Simulation summary

orthorhombic Mo₂C(010)/bcc Ta(110); r2SCAN+rVV10; work of separation: 5.14 J/m²; shortest distance across: 2.11 Å; contact potential: -0.54 eV
crystalline TaTc on amorphous HfO2 with 4.5 O/nm² between them; r2SCAN with HSE06 band edges (remark: a learned potential made the glass; doubtful); hole barrier: 3.814 eV
crystalline Mo₃Ru/a-HfO₂ interface, interfacial oxygen 2 nm⁻²; r²SCAN (remark: a learned potential made the glass); work function of the parted electrode: 4.934 eV; unrelaxed work of separation: 3.084 J/m²
trigonal Sm₂O₂S(011̄1) with a tetragonal TiGa₃(001) overlayer; r2SCAN+rVV10 with HSE06 band edges (remark: this method failed a lab check: a barrier's change between two metals on one substrate; 4f levels left out); electron barrier: 0.91 eV; hole barrier: 3.02 eV
crystalline AgW/a-Al₂O₃ interface, interfacial oxygen 4.5 nm⁻²; r2SCAN with HSE06 band edges (remark: a learned potential made the glass; doubtful); hole barrier: 3.62 eV
Cu(001)/Sr-terminated SrZrO₃(101) (orthorhombic perovskite type); r2SCAN+rVV10 (remark: this method failed a lab check: a work of adhesion's change between two substrates); work of separation: 1.03 J/m²; work of adhesion (at most twice the metal's surface energy): 1.03 J/m²; contact angle: 119 degrees
crystalline Al3Re on amorphous Al2O3 with 2 O/nm² between them; r²SCAN (remark: a learned potential made the glass; this method failed its lab check); effective work function: 3.877 eV
F-43m CdTe(110) on I4/mmm Ba2ZrS4(001); r2SCAN+rVV10; work of separation: 0.33 J/m²; shortest distance across: 2.60 Å; interface dipole: 1.23 eV
I41/amd TiO2(112) on P-4m2 Si3Ge(110) [diamond structure (100)]; r2SCAN+rVV10; shortest distance across: 1.71 Å; interface dipole: 0.40 eV
cubic MnSe(100)/rock-salt CdO(100); r2SCAN+rVV10; work of separation: 0.80 J/m²; shortest distance across: 2.09 Å; interface dipole: 0.47 eV
Ta₃Ni/a-HfO₂ interface; r2SCAN with HSE06 band edges (remark: a learned potential made the glass; doubtful); hole barrier: 4.022 eV
orthorhombic RuSb₂(010) with a fluorite-type NiSi₂(111) overlayer; r2SCAN+rVV10 with HSE06 band edges (remark: this method failed a lab check: a barrier's change between two metals on one substrate); electron barrier: -0.08 eV; hole barrier: 0.60 eV